According to RPBE on rescaled r2SCAN geometries, a free-standing 0.76 nm diameter [110] nanowire of PtAl2 (Fm-3m) (11 atoms per repeat, as Al7Pt4, 300 K, current along the wire) (remark: not checked against measurements; very sensitive to the Fermi level; run without spin, though it may be magnetic) has a ballistic-limit conductance (chemical potential shift Δμ = -0.2 eV) of 1.81 G₀, a ballistic-limit conductance (chemical potential shift Δμ = -0.1 eV) of 1.46 G₀, a ballistic-limit conductance (chemical potential shift Δμ = +0.1 eV) of 4.67 G₀ and a ballistic-limit conductance (chemical potential shift Δμ = +0.2 eV) of 3.60 G₀.
According to RPBE on rescaled r2SCAN geometries, a free-standing 0.44 nm diameter [100] nanowire of TaC (Fm-3m) (6 atoms per repeat, as Ta3C3, 300 K, current along the wire) (remark: not checked against measurements; very sensitive to the Fermi level) has a ballistic-limit conductance (chemical potential shift Δμ = -0.2 eV) of 1.00 G₀, a ballistic-limit conductance (chemical potential shift Δμ = -0.1 eV) of 1.00 G₀, a ballistic-limit conductance (chemical potential shift Δμ = +0.1 eV) of 1.99 G₀ and a ballistic-limit conductance (chemical potential shift Δμ = +0.2 eV) of 2.79 G₀.
According to PBEsol on rescaled r2SCAN geometries, a freestanding [100]-oriented nanowire, 2.04 nm in diameter, of tungsten silicide (I4/mmm) (78 atoms per repeat, as W26Si52, 300 K, current along the wire) (remark: not checked against measurements; functionals differ widely on its moments; its moments gain little, and may vanish with more k-points) has a ballistic-limit conductance (chemical potential shift Δμ = -0.2 eV) of 16.0 G₀, a ballistic-limit conductance (chemical potential shift Δμ = -0.1 eV) of 15.3 G₀, a ballistic-limit conductance (chemical potential shift Δμ = +0.1 eV) of 12.4 G₀ and a ballistic-limit conductance (chemical potential shift Δμ = +0.2 eV) of 11.2 G₀.
According to RPBE on rescaled r2SCAN geometries, a free-standing 0.6 nm diameter [2-1-10] nanowire of Al3Ir (P63/mmc) (8 atoms per repeat, as Al6Ir2, 300 K, current along the wire) (remark: not checked against measurements) has a G_ball of 3.00 G₀, a ballistic Landauer conductance per cross-sectional area G/A of 0.794 ×10¹⁵ S/m², a Sharvin conductance per unit area relative to the bulk value of 3.07 and a σ/σ_bulk in the constant relaxation time approximation with τ = τ_bulk of 3.81.
According to PBEsol + non-self-consistent spin-orbit coupling on rescaled r2SCAN geometries, a freestanding [10-10]-oriented nanowire, 0.75 nm in diameter, of Al3Pt2 (P-3m1) (20 atoms per repeat, as Al12Pt8, 300 K, current along the wire) (remark: not checked against measurements; partly reconstructed from the ideal cut; a lower structure may have been missed) has a ballistic-limit conductance (chemical potential shift Δμ = -0.2 eV) of 1.65 G₀, a ballistic-limit conductance (chemical potential shift Δμ = -0.1 eV) of 1.71 G₀, a ballistic-limit conductance (chemical potential shift Δμ = +0.1 eV) of 1.79 G₀ and a ballistic-limit conductance (chemical potential shift Δμ = +0.2 eV) of 1.06 G₀.
According to PBEsol on rescaled r2SCAN geometries, a freestanding [001]-oriented nanowire, 0.45 nm in diameter, of diplatinum silicide (I4/mmm) (6 atoms per repeat, as Pt4Si2, 300 K, current along the wire) (remark: not checked against measurements; partly reconstructed from the ideal cut) has a ballistic-limit conductance (chemical potential shift Δμ = -0.2 eV) of 0.999 G₀, a ballistic-limit conductance (chemical potential shift Δμ = -0.1 eV) of 0.933 G₀, a ballistic-limit conductance (chemical potential shift Δμ = +0.1 eV) of 2.75 G₀ and a ballistic-limit conductance (chemical potential shift Δμ = +0.2 eV) of 3.98 G₀.
According to r2SCAN, a free-standing 1.04 nm diameter [110] nanowire of W (Im-3m) (24 atoms per repeat, 300 K, current along the wire) (remark: not checked against measurements; magnetic here, unlike the bulk, perhaps spuriously; another spin state competes; another spin state is nearly tied, and may conduct very differently) has a G_ball of 5.85 G₀, a ballistic Landauer conductance per cross-sectional area G/A of 0.530 ×10¹⁵ S/m², a Sharvin conductance per unit area relative to the bulk value of 0.670, a σ/σ_bulk in the constant relaxation time approximation with τ = τ_bulk of 0.270 and a majority-spin fraction of the ballistic conductance of 42 %.
At the r2SCAN level, a freestanding [10-10]-oriented nanowire, 0.62 nm in diameter, of Al3Cu2 (P-3m1) (15 atoms per repeat, as Al9Cu6, 300 K, current along the wire) (remark: not checked against measurements; magnetic here, unlike the bulk, perhaps spuriously; another spin state competes) shows a ballistic-limit conductance (chemical potential shift Δμ = -0.2 eV) of 2.93 G₀, a ballistic-limit conductance (chemical potential shift Δμ = -0.1 eV) of 2.71 G₀, a ballistic-limit conductance (chemical potential shift Δμ = +0.1 eV) of 1.46 G₀ and a ballistic-limit conductance (chemical potential shift Δμ = +0.2 eV) of 2.73 G₀.
At the RPBE on rescaled r2SCAN geometries level, a free-standing 1.72 nm diameter [001] nanowire of CuAl2 (I4/mcm) (78 atoms per repeat, as Al52Cu26, 300 K, current along the wire) (remark: not checked against measurements) shows a ballistic-limit conductance (chemical potential shift Δμ = -0.2 eV) of 14.2 G₀ and a ballistic-limit conductance (chemical potential shift Δμ = +0.2 eV) of 12.9 G₀.
At the RPBE on rescaled r2SCAN geometries level, a free-standing 0.78 nm diameter [100] nanowire of Mo3Si (Pm-3n) (16 atoms per repeat, as Mo12Si4, 300 K, current along the wire) (remark: not checked against measurements) shows a ballistic-limit conductance (chemical potential shift Δμ = -0.2 eV) of 7.22 G₀, a ballistic-limit conductance (chemical potential shift Δμ = -0.1 eV) of 6.19 G₀, a ballistic-limit conductance (chemical potential shift Δμ = +0.1 eV) of 5.47 G₀ and a ballistic-limit conductance (chemical potential shift Δμ = +0.2 eV) of 5.43 G₀.
At the RPBE on rescaled r2SCAN geometries level, a freestanding [2-1-10]-oriented nanowire, 0.66 nm in diameter, of Al3Ni2 (P-3m1) (10 atoms per repeat, as Al6Ni4, 300 K, current along the wire) (remark: not checked against measurements) shows a G_ball of 4.11 G₀, a ballistic Landauer conductance per cross-sectional area G/A of 0.914 ×10¹⁵ S/m², a Sharvin conductance per unit area relative to the bulk value of 1.59 and a σ/σ_bulk in the constant relaxation time approximation with τ = τ_bulk of 0.979.